First-principles data

DFT (r2SCAN) predicts that Pca2₁ HfO2 with 3.12% Sc on cation sites and 1.56% F on anion sites (zero stress, one Hf31ScO63F special quasirandom structure (SQS)) (remark: not checked against measurements) has a Hill average of the bulk modulus, K_H of 220 GPa and an isotropic aggregate shear modulus, (G_V + G_R)/2 of 117 GPa.
r2SCAN+rVV10 predicts that Hf0.5Zr0.5O2:Y,Ge (P21/c monoclinic), Y on 6.25% and Ge on 3.12% of cation sites, compensating vacancies on 1.56% of O sites (zero stress, one Zr15Hf14Y2GeO63 special quasirandom structure (SQS)) (remark: not checked against measurements) has a Hill average of the bulk modulus, K_H of 178 GPa and an isotropic aggregate shear modulus, (G_V + G_R)/2 of 89 GPa.
r2SCAN+rVV10 predicts that Pca2_1 ZrO2:Ce (12.5% of cation sites) with the dopants placed in successive adjacent cation planes perpendicular to the polar phase's c axis (Zr28Ce4O64 cell at its equilibrium lattice parameters) (remark: not checked against measurements) has a Hill average of the bulk modulus, K_H of 207 GPa and an isotropic aggregate shear modulus, (G_V + G_R)/2 of 99 GPa.
DFT (r2SCAN) predicts that polar Pca2₁ Hf0.5Zr0.5O2 containing Ni on 6.25% of cation sites together with compensating O-site vacancies on 3.12% of O sites (zero stress, one Hf15Zr15Ni2O62 special quasirandom structure (SQS)) (remark: not checked against measurements) has a Hill average of the bulk modulus, K_H of 204 GPa and an isotropic aggregate shear modulus, (G_V + G_R)/2 of 96 GPa.
r2SCAN+rVV10 gives tetragonal (P42/nmc) HfO2 with La on 6.25% of the cation sites and compensating vacancies on 1.56% of the O sites (stress-free, one quasi-random Hf30La2O63 cell) (remark: not checked against measurements; the tetragonal cell is distorted, and is tetragonal only on average) a Hill average of the bulk modulus, K_H of 201 GPa and an isotropic aggregate shear modulus, (G_V + G_R)/2 of 63 GPa.
r2SCAN+rVV10 gives HfO2 (polar orthorhombic, No. 29) doped with In and Ta on 6.25% and 6.25% of the cation sites respectively (zero stress, one Hf28In2Ta2O64 special quasirandom structure (SQS)) (remark: not checked against measurements) a Hill average of the bulk modulus, K_H of 222 GPa and an isotropic aggregate shear modulus, (G_V + G_R)/2 of 117 GPa.
r2SCAN+rVV10 predicts that t-phase (P42/nmc) HfO2 with Zr dopants on 50% of cation sites filling adjacent cation planes in turn, planes normal to c in the polar phase (Hf16Zr16O64 cell at its equilibrium lattice parameters) (remark: not checked against measurements) has a Hill average of the bulk modulus, K_H of 202 GPa and an isotropic aggregate shear modulus, (G_V + G_R)/2 of 76 GPa.
r2SCAN+rVV10 gives polar Pca2₁ ZrO2 containing Co on 9.38% of cation sites together with compensating O-site vacancies on 4.69% of O sites (zero stress, one Zr29Co3O61 special quasirandom structure (SQS)) (remark: not checked against measurements) a Hill average of the bulk modulus, K_H of 200 GPa and an isotropic aggregate shear modulus, (G_V + G_R)/2 of 83 GPa.
r2SCAN+rVV10 gives C-doped monoclinic ZrO2 (P21/c) with 12.5% of cation sites substituted (zero stress, one Zr28C4O64 special quasirandom structure (SQS)) (remark: not checked against measurements) a Hill average of the bulk modulus, K_H of 164 GPa and an isotropic aggregate shear modulus, (G_V + G_R)/2 of 73 GPa.
r2SCAN+rVV10 gives monoclinic Hf0.5Zr0.5O2, space group P21/c, doped with cadmium (9.38% of cation sites) and containing 4.69% compensating oxygen vacancies (zero stress, one Zr15Hf14Cd3O61 special quasirandom structure (SQS)) (remark: not checked against measurements) a Hill average of the bulk modulus, K_H of 195 GPa and an isotropic aggregate shear modulus, (G_V + G_R)/2 of 83 GPa.
DFT (LDA) gives Sn-substituted Pca2₁ ZrO2, 18.8% of cation sites (zero stress, one Zr26Sn6O64 special quasirandom structure (SQS)) (remark: not checked against measurements; uncertain, as one strain is very soft) a Hill average of the bulk modulus, K_H of 180 GPa and an isotropic aggregate shear modulus, (G_V + G_R)/2 of 100 GPa.
DFT (LDA) predicts that orthorhombic (oIII, Pca2_1) Hf0.5Zr0.5O2 with 4.69% of its oxygen sites left vacant without charge compensation (zero stress, one Hf16Zr16O61 special quasirandom structure (SQS)) (remark: not checked against measurements) has a Hill average of the bulk modulus, K_H of 213 GPa and an isotropic aggregate shear modulus, (G_V + G_R)/2 of 109 GPa.
r2SCAN+rVV10 predicts that Hf0.5Zr0.5O2 (polar orthorhombic, No. 29) doped with Ga and Ta on 3.12% and 3.12% of the cation sites respectively (zero stress, one Hf15Zr15GaTaO64 special quasirandom structure (SQS)) (remark: not checked against measurements) has a Hill average of the bulk modulus, K_H of 210 GPa and an isotropic aggregate shear modulus, (G_V + G_R)/2 of 111 GPa.
DFT (LDA) gives ZrO2 (polar orthorhombic, No. 29) doped with Gd and Ta on 3.12% and 3.12% of the cation sites respectively (zero stress, one Zr30GdTaO64 special quasirandom structure (SQS)) (remark: not checked against measurements) a Hill average of the bulk modulus, K_H of 221 GPa and an isotropic aggregate shear modulus, (G_V + G_R)/2 of 108 GPa.
r2SCAN+rVV10 predicts that Gd/F co-substituted tetragonal ZrO2 of space group P42/nmc, with Gd on 6.25% of cation sites and F on 3.12% of anion sites (zero stress, one Zr30Gd2O62F2 special quasirandom structure (SQS)) (remark: not checked against measurements) has a Hill average of the bulk modulus, K_H of 189 GPa and an isotropic aggregate shear modulus, (G_V + G_R)/2 of 73 GPa.
r2SCAN+rVV10 gives t-phase (P42/nmc) HfO2 with Ta dopants on 12.5% and compensating vacancies on 3.12% of the cation sublattice (zero stress, one Hf27Ta4O64 special quasirandom structure (SQS)) (remark: not checked against measurements; the tetragonal cell is distorted, and is tetragonal only on average) a Hill average of the bulk modulus, K_H of 193 GPa and an isotropic aggregate shear modulus, (G_V + G_R)/2 of 73 GPa.